Calculated properties

formula; symmetry; functional; hot-electron lifetime 15 eV above the conduction band edge (G0W0) [fs]
cubic zinc beryllium telluride (Zn3BeTe4); P-43m, cubic; G0W0@r²SCAN; 0.54
Li2MgGeO4; Pmn21; G0W0@r²SCAN; 6.26